{"formula": "N transport along the Σ7 symmetric tilt grain boundary of fcc Rh (boundary plane (321), tilt axis [-111])", "xc": "r2SCAN", "remark": "this method missed its lab check", "ΔE_sub of N relative to the most stable N state there [eV]": 0.65, "energy of the N interstitial relative to the lowest-energy N configuration there [eV]": 0.00}